## V-Ru-Ir compound V4Ru5Ir in C2/m, 193Ir Mössbauer spectroscopy
r2SCAN meta-GGA results
chemical isomer shift of Ir relative to iridium metal: 1.44 mm/s

## La2IrIn in P4/mmm, 193Ir Mössbauer spectrum
r2SCAN meta-GGA results
chemical isomer shift of Ir relative to iridium metal: 2.31 mm/s

## BaIr2GeB in I4mm, 193Ir Mössbauer spectroscopy
r2SCAN meta-GGA results
chemical isomer shift of Ir relative to iridium metal: 0.00 mm/s

## Ca2Ir2Ge2C in C2/m, 193Ir Mössbauer spectroscopy
r2SCAN meta-GGA results
chemical isomer shift of Ir relative to iridium metal: 0.64 mm/s